DFT results

Calculations on YSc2GaN4 (yttrium scandium gallium nitride) (I4/mmm) with DFT-PBEsol yield an effective mass of electrons of 0.27 m_0.